| Compound | System | Method | Remark | Result |
|---|---|---|---|---|
| IrCl(CO)3* dissociation into IrCl(CO)2* and CO* on Ir(111) with 5.8 preadsorbed NH per nm² | 1.03 nm² cell | harmonic transition-state theory on optB88-vdW//rev-vdW-DF2 | the same calculation in rev-vdW-DF2 missed its lab check on clean surfaces' barriers; a bond is so stretched that an adsorbate may be little more than its pieces; the layer rearranges into a higher form than its reference, and a lower one may exist; may be too fast, as any rise to the separated fragments isn't counted | log10 of the forward rate constant in s⁻¹ (200 °C) 8.3; log10 of the forward rate constant in s⁻¹ (300 °C) 9.0; log10 of the forward rate constant in s⁻¹ (400 °C) 9.4 |
| C_O with added H near the a-HfO2/a-InGa3Zn2O8 interface | 0.1 Å into the amorphous HfO2 from interface 1 | TASK | one site in one model; shallow levels aren't counted; the passivant doesn't stay bonded at the defect; includes a wider rearrangement of the stack; its depth differs with its charge | stable charge with the Fermi level at the VBM of amorphous InGa3Zn2O8 7 e; stable charge with the Fermi level at the CBM of amorphous InGa3Zn2O8 1 e |
| amorphous Si2N2O with NH2, OH and NH surface densities of 1.7, 3.4 and 3.4 nm⁻², respectively | etch step (*N)(*O)2Si(NH2) + HCl(g) → (*O)2SiCl(NH2) + *NH (HCl breaking the Si-N back bond), at the Si that starts bonded to O at 1.63, O at 1.64, N at 1.71 and N at 1.72 Å, whose 1.72 Å bond breaks, 1.18 nm² cell | RPBE//r2SCAN+rVV10 | r2SCAN+rVV10 missed its lab check on barriers; its edge-sharing tetrahedra may be unusually reactive; one patch of a glass that a learned potential made; one site of one small amorphous model; the surface is metastable, as it has a lower form | transition-state energy (relative to the separated reactants) 1.24 eV; reverse barrier (from an intermediate) 0.70 eV |
| amorphous form of Ga2O3 | O atom (bonded to 3 Ga; 1.94 Å from the defect) at an O vacancy (charge 0; the missing O was bonded to 3 Ga; nearest metals Ga at 2.1 Å, Ga at 2.1 Å, Ga at 2.3 Å, Ga at 3.0 Å and Ga at 3.2 Å) | r2SCAN meta-GGA | such values missed their lab check; a learned potential made the glass | quadrupole coupling C_Q of ¹⁷O 5.68 MHz; field-gradient asymmetry η 0.55 |